Calculated properties

Q: What does PBEsol give for orthorhombic antipolar ZrO₂ (space group No. 61, Pbca) containing gallium on 6.25% of its cation sites and charge-balancing oxygen vacancies on 1.56% of its O sites (clamped to the polar phase's (001) plane at -1% biaxial strain, in its own lowest orientation, one quasi-random Zr30Ga2O63 cell) (remark: not checked against measurements)?
A: The shortest edge of the pseudocubic cell is 4.991 Å, the middle edge of the pseudocubic cell is 5.093 Å and the longest edge of the pseudocubic cell is 5.195 Å.

Task: estimate the DD-PBE0 on HSE06 geometries result for S on O's site next to Ti on Hf's site in monoclinic HfO2 in P21/c (charge -1, spin 1/2, on the O site with 3 Hf at a mean 2.08 Å, about C1 symmetry, nucleus: O with 1 Ti at 2.12 Å and 3 Hf at 2.14 to 2.25 Å, 2.12 Å from the atom with the most spin).
Answer: isotropic ¹⁷O hyperfine coupling a 1.52 MHz, axial ¹⁷O hyperfine coupling b (A∥ = a + 2b) -2.14 MHz, quadrupole coupling eQVzz/h of ¹⁷O -0.79 MHz and net spin on the atom (in its Voronoi cell) 0.018 electrons